First-principles data

When the hafnium titanium sulfide Hf$_{2}$TiS$_{6}$ (C2/m, No. 12) is calculated with HSE06 with spin–orbit coupling, the 600 K conductivity-to-relaxation-time ratio (undoped) is 6.2e-05 ×10¹⁸ per Ω m s and the 900 K conductivity-to-relaxation-time ratio (undoped) is 0.0072 ×10¹⁸ per Ω m s.
When potassium tetraperoxotantalate (I$\bar{4}$2m, No. 121) is calculated with r2SCAN meta-GGA, the average self-force constant of K is 43 N/m, the average self-force constant of Ta is 728 N/m and the average self-force constant of O is 222 N/m.
When YPtSn (P-62m) is calculated with PBEsol with spin–orbit coupling, the ħω_p is 2.8 eV, the rms Fermi velocity is 0.45 ×10⁶ m/s, the Allen–Dynes logarithmically averaged phonon energy is 10 meV, the Allen–Dynes root-mean-square phonon frequency ω$_{2}$ is 13 meV, the product λ⟨ω²⟩ of electron-phonon coupling strength and mean-square phonon energy is 34 meV² and the phonon energy at which the cumulative electron-phonon coupling λ(ω) reaches half its total is 10 meV.
When CaGe$_{2}$O$_{5}$ (Pbam, No. 55) (evaluated at temperature T = 300 K) is calculated with r2SCAN meta-GGA, the lattice thermal conductivity κ$_{L}$ is 10 W/(m·K), the lattice thermal conductivity without isotope scattering is 11 W/(m·K), the phonon thermal conductivity κ$_{ph}$ in grains of size 100 nm is 6.2 W/(m·K), the lattice heat diffusivity is 3.8 mm²/s, the isochoric heat capacity Cv is 2.75 MJ/(m³ K) and the C$_{v}$-weighted anharmonic phonon linewidth as % of frequency is 1.3.
We ran r²SCAN with spin–orbit coupling on electrons in Se2S (C2) and found that its maximum S²σ/τ at room temperature is 10 ×10¹⁰ W/(m K² s), its maximum S²σ/τ at 600 K is 37 ×10¹⁰ W/(m K² s) and its maximum S²σ/τ at 900 K is 65 ×10¹⁰ W/(m K² s).
When the copper scandium telluride CuSc$_{5}$Te$_{8}$ (F$\bar{4}$3m, No. 216) is calculated with r²SCAN+rVV10 and r²SCAN, the C11 is 68.0 GPa, the C12 is 47.0 GPa and the C44 is 20.4 GPa.
When D022 tantalum trialuminide (I4/mmm, No. 139) is calculated with r2SCAN meta-GGA, the mean phonon frequency is 255 cm-1, the Θ$_{D}$ from the first moment of the phonon DOS is 490 K, the largest gap in the vibrational density of states (VDOS) is 0 cm-1, the zero-point vibrational energy is 47.5 meV per atom and the constant-volume specific heat (Cv, 298 K) is 0.332 kJ/(kg K).
When the magnesium beryllium sulfide MgBeS$_{2}$ (Cm, No. 8) (evaluated at temperature T = 300 K) is calculated with r2SCAN meta-GGA, the lattice thermal conductivity (κ$_{l}$) along [100] is 18 W/(m·K), the κ$_{L}$ along b is 26 W/(m·K) and the lattice thermal conductivity along the c axis is 21 W/(m·K).
When Ga$_{2}$TeSe$_{4}$ (I4/m, No. 87) is calculated with r²SCAN+rVV10, the mean phonon frequency ⟨ω⟩ for Ga atoms is 174 cm-1, the mean phonon frequency ⟨ω⟩ for Te atoms is 94 cm-1 and the mean phonon frequency ⟨ω⟩ for Se atoms is 147 cm-1.
We ran r2SCAN meta-GGA on ZnAl2SiO6 (C2/c) (at 300 K) and found that its lattice thermal conductivity κ$_{L}$ is 4.8 W/(m·K), its lattice thermal conductivity without isotope scattering is 4.9 W/(m·K), its phonon thermal conductivity κ$_{ph}$ in grains of size 100 nm is 3.6 W/(m·K), its lattice heat diffusivity is 2.6 mm²/s, its isochoric heat capacity Cv is 1.88 MJ/(m³ K) and its C$_{v}$-weighted anharmonic phonon linewidth as % of frequency is 1.9.
When Ba$_{2}$V(BO$_{3}$)$_{2}$ (C2/m, No. 12) is calculated with HSE06 hybrid DFT, the high-frequency dielectric constant ε$_{∞}$ is 3.40, the refractive index n is 1.84, the birefringence is 0.124, the sub-bandgap reflectance is 0.088 and the high-frequency polarizability α$_{∞}$ is 14.9 Å³ per formula unit.
When the calcium iridium silicide Ca$_{2}$IrSi (R3m, No. 160) is calculated with PBEsol with spin–orbit coupling, the phonon cutoff energy is 48 meV.